First-principles data

Within r2SCAN meta-GGA, the nickel impurity in the Σ = 5 (001) twist grain boundary of bcc molybdenum (substituting for Mo, 1.01 solute atoms per nm²) is found to have a min. Ni-Mo interatomic distance, d_min of 2.49 Å, a nickel solute charge by Bader partitioning of -0.64 e and an extra boundary-normal displacement of the grains compared with the clean boundary (positive = expansion) of -0.04 Å.